First-principles data

According to MACE-MPA-0 (machine-learned potential), HfAg7Au [Imm2, orthorhombic] has a shear modulus (VRH average) of 26.58 GPa, an isotropic Young's modulus in the Voigt–Reuss–Hill (VRH) scheme of 72.69 GPa, a highest Γ-point phonon frequency of the simulation cell of 139.7 1/cm, a mixing enthalpy with respect to I4/mmm HfAu8 and I4/mmm HfAg8 of -15.52 meV/atom, a Poisson's ratio (Voigt–Reuss–Hill average) of 0.368 and a speed of sound (longitudinal, polycrystalline) of 3.334 km/s. According to SevenNet-0 (machine-learned potential), KNaTa2O6 [P4/mmm, tetragonal] has a shear modulus (VRH average) of 107.1 GPa, an isotropic Young's modulus in the Voigt–Reuss–Hill (VRH) scheme of 270.3 GPa, an elastic stiffness coefficient c11 of 326.7 GPa, an elastic stiffness coefficient c12 of 163.5 GPa, an elastic stiffness coefficient c13 of 78.41 GPa and an elastic stiffness coefficient c33 of 410.4 GPa. According to DFT-LDA, Y2VAsO8 [I-4m2] has a shear modulus (VRH average) of 55.89 GPa, an isotropic Young's modulus in the Voigt–Reuss–Hill (VRH) scheme of 149.4 GPa, a highest Γ-point phonon frequency of the simulation cell of 924.4 1/cm, a mixing enthalpy with respect to I41/amd YVO4 and I41/amd YAsO4 of -0.021 meV/atom, a Poisson's ratio (Voigt–Reuss–Hill average) of 0.337 and a speed of sound (longitudinal, polycrystalline) of 6.946 km/s. According to EAM (force field), Ag5Cu2 [R-3m, rhombohedral] has a shear modulus (VRH average) of 32.56 GPa, an isotropic Young's modulus in the Voigt–Reuss–Hill (VRH) scheme of 88.95 GPa, an elastic stiffness coefficient c11 of 167.1 GPa, an elastic stiffness coefficient c12 of 87.65 GPa, an elastic stiffness coefficient c13 of 78.01 GPa and an elastic stiffness coefficient c33 of 172.2 GPa. According to PET-OMat-S (machine-learned potential), Sr3Ca5 [Cmmm, orthorhombic] has a shear modulus (VRH average) of 6.65 GPa, an isotropic Young's modulus in the Voigt–Reuss–Hill (VRH) scheme of 17.24 GPa and a Poisson's ratio (Voigt–Reuss–Hill average) of 0.297. At the PET-MAD-S 1.6 (machine-learned potential) level, PoGa2Se4 [I4/m, tetragonal] shows a shear modulus (VRH average) of 19.07 GPa, an isotropic Young's modulus in the Voigt–Reuss–Hill (VRH) scheme of 44.67 GPa, an elastic stiffness coefficient c11 of 45.55 GPa, an elastic stiffness coefficient c12 of -0.65 GPa, an elastic stiffness coefficient c13 of 12.69 GPa and an elastic stiffness coefficient c33 of 76.23 GPa. According to SevenNet-0 (machine-learned potential), TaMo7W [Imm2, orthorhombic] has a shear modulus (VRH average) of 30.33 GPa, an isotropic Young's modulus in the Voigt–Reuss–Hill (VRH) scheme of 87.35 GPa, a highest Γ-point phonon frequency of the simulation cell of 195.9 1/cm, a mixing enthalpy with respect to I4/mmm TaW8 and I4/mmm TaMo8 of -5.735 meV/atom, a Poisson's ratio (Voigt–Reuss–Hill average) of 0.440 and a speed of sound (longitudinal, polycrystalline) of 4.894 km/s. At the PET-OMAD-S+D3(BJ) (machine-learned potential) level, InGaBP3 [Cm] shows a shear modulus (VRH average) of 50.92 GPa, an isotropic Young's modulus in the Voigt–Reuss–Hill (VRH) scheme of 130.1 GPa, a Poisson's ratio (Voigt–Reuss–Hill average) of 0.278, an empirically estimated Vickers hardness of 7.689 GPa, a speed of sound (longitudinal, polycrystalline) of 6.067 km/s and a S-wave velocity of the polycrystalline material of 3.365 km/s.